Computed values

## Si0.5Ge0.5(100)-(2×1) with the dangling bond of every dimer atom saturated by one Cl, surface Ge atom (bonded to Cl and 2 Si, and to O of the adsorbate; 2.1 Å below the adsorbate-free surface's top heavy atom) beside reacted RuO4 (split into O2Ru (on Ge and Si), O (on Ge and Si) and O (on Si)), areal coverage of 0.82 per square nanometer
r2SCAN+rVV10 results
remark: one random arrangement of the alloy; other products may be lower
internuclear distance of the germanium-chlorine bond: 2.14 angstrom
shortest Ge-Si bond distance: 2.36 angstrom
longest Ge-Si bond distance: 2.37 angstrom
bond length between surface Ge and adsorbate O: 1.80 angstrom